First-principles data

Formula	Space group	System	Theory	Remark	EA [eV]
KYO2	P63/mmc	(11-20) surface, 6.9 Å film	PBEsol	-	1.03
La2OSe2	Cmc2_1, #36	(100) slab, 8.3 Å film	r2SCAN+rVV10	-	2.42
CaMgSb2	Pmmn, #59	(100) slab, 4.4 Å film	r2SCAN+D3(BJ)	-	3.88
W2SnS4Se2	Cm	sheet, 2 layers	HSE06@PBE	doubtful	4.78
Sr2CuGaO3S	P4/nmm	(100) surface, 5.8 Å film	r²SCAN	-	3.00
zircon-type ScVO4	I41/amd	(110) surface, 12.0 Å film	HISS	-	4.70
KAuBr3	C2/m, #12	(100) slab, 5.4 Å film	HISS	-	4.87
Sc2V3O8	C2/m	(100) surface, 9.9 Å film	PBEsol	-	1.07
MoSi2O6	C2/c	(001) surface, 9.7 Å film	vdW-DF-cx	-	6.47
LaTlI	P-3m1, #164	freestanding sheet, 1 layer	HSEsol	-	3.61
CmCl3	P6_3/m, #176	(0001) slab, 4.1 Å film	PBEsol	-	4.72
Al6PAs5	Cm	(010) surface, 12.0 Å film	PBEsol	-	4.46
cadmium selenate	Pmn2_1, #31	(100) slab, 13.1 Å film	LDA	-	6.14
BeZn3S2Se2	R3m, #160	(11-20) slab, 3.8 Å film	HSE03	-	2.85
RaZnPF	P4/nmm, #129	(100) slab, 8.3 Å film	SOGGA	-	2.56
Al4AsSb3	P3m1, #156	(11-20) slab, 4.3 Å film	PBEsol	-	3.84
Mg2Zn3SSe4	Imm2, #44	(010) slab, 8.1 Å film	r2SCAN+D3(BJ)	-	3.52
CuBiO3	-	(001) surface slab, about 13 Å thick (on the ordered crystal's own axes), with Sb for the outermost Bi	r²SCAN	-	5.68
YClBr2	C2/m, #12	freestanding sheet, 2 layers	HSE06+D3(BJ)	-	3.10
SnF3	Fm-3m, #225	(001) slab, 13.0 Å film	mTASK	-	3.35
HgTeSe2	C2/m, #12	freestanding sheet, 3 layers	rVV10	-	4.66
LaBiO4	-	(001) surface slab, about 10 Å thick (on the ordered crystal's own axes), with S for the outermost O	vdW-DF-cx	-	5.65
dibarium silicate	P2_1/m, #11	(010) slab, 5.7 Å film	HSE06	-	0.98
In5S7	C2/m	(110) surface, 7.2 Å film	PBEsol+D3(BJ)	-	4.82